Simulation summary

At the HSE06 on r²SCAN+rVV10 geometries level, a free-standing (110) slab of tetragonal (P42/nmc) Hf0.5Zr0.5O2 with 6 cation layers (Miller indices referred to a 3.6 × 3.6 × 5.2 Å cell, alternating Hf and Zr planes, under -1.5% biaxial strain, clean surfaces) (remark: not checked against measurements; it may have no barrier to the lower form; only metastable) shows an E_surf (mean of both faces, relative to the equally strained crystal) of 1.70 J m⁻², a relative energy (unstrained monoclinic P21/c bulk taken as zero) of 596.1 meV per cation and a size of the vacuum-level shift from one face to the other of 0.01 eV.
According to one-shot HSE06 on r²SCAN+rVV10 orbitals and geometries, a freestanding GaN thin film with (0001) orientation and 2 cation layers derived from the wurtzite structure (P63mc) (2×2 supercell, 3 OH⁻ adsorbed on the positive surface and as many H⁺ on the negative surface per 35 Å² cell) (remark: not checked against measurements) has an E_surf (mean of both faces, relative to the crystal and free H2O at 0 K) of 0.21 J m⁻² and an E_rel (refs. bulk P63mc WZ and free H2O, 0 K) of 114.7 meV per cation.